Simulation summary

Compound & Space group & Method & Enthalpy of formation [eV per atom] & expt. \\
\hline
Ga & Pnnm & DFT (PBEsol) & 0.06 & - \\
MgPtO3 & R3c & r2SCAN meta-GGA & -1.57 & - \\
Hf$_2$CI$_2$ & P-3m1 & r²SCAN+D4 & -0.96 & - \\
CsAgTe & P63/mmc & r²SCAN+rVV10 & -0.77 & - \\
IrSiAs$_3$ & Pc & r2SCAN meta-GGA & -0.30 & - \\
orthorhombic molybdic anhydride & - & r²SCAN+rVV10 & -2.07 & formation enthalpy = -745 kJ/mol, or -1.93 eV/atom (orthorhombic, 298 K) \\
InNi$_{4}$Dy & F$\bar{4}$3m & r2SCAN meta-GGA & -0.39 & - \\
ordered BeSe$_{0.5}$S$_{0.5}$ & P-4m2 & HSE06 hybrid DFT & -1.05 & - \\
CsTmCoS$_3$ & Cmcm & r²SCAN+rVV10 & -1.63 & - \\
Cu$_2$PuO$_4$ & I4$_1$/a & r²SCAN+U & -1.96 & - \\
Co$_2$NiGe$_6$ & P-3m1 & r2SCAN meta-GGA & -0.06 & - \\
Na3BiSb2Se6 & P-1 & r2SCAN meta-GGA & -0.77 & - \\